First-principles data

Compound, Space group, System, Method, Result
L12 Pd3Au, -, -, RPBE, density of states within about 0.2 eV of the Fermi level 1.285 states/eV per atom
orthorhombic Ge1 Se4 Ti1, Cmmm, -, PBE, density 5.091 g/cm³; mean distance to the nearest neighbour 2.541 Å; lattice constant a 8.543 Å; lattice constant b 8.771 Å; lattice constant c 3.799 Å; mean distance from the Se site to its 3 nearest neighbours 2.574 Å
orthorhombic ordered Na2MgSe0.5S1.5, Fmm2, under uniaxial strain of +1.5% in the [010] direction, PET-OMat-S (machine-learned potential), volume 26 Å³/atom
trigonal Cr1 Mo1 N4 W2, P3m1, +2% (10-10) biaxial strain, SevenNet-0 (machine-learned potential), "energy relative to the unstrained cell 12.51 meV/atom; mean in-plane stress, positive in tension 10.39 GPa"
rhombohedral Hg1 Pb1 S1 Se1, R3m, under an applied pressure of 1 GPa, LDA, computed smallest direct gap 0.913 eV
orthorhombic ordered HgTe0.5S0.5, Ima2, -, PBEsol, formation energy 0.1 eV/atom
Nb2 Sn1 Te6, -, 2D form, PBEsol, work function 4.7 eV
RuCo3Ni2, Pmmm, -, LDA, density of states within about 0.2 eV of the Fermi level 1.360 states/eV per atom; spin polarisation near the Fermi level -26.62 %; largest spin moment on one atom 1.623 μB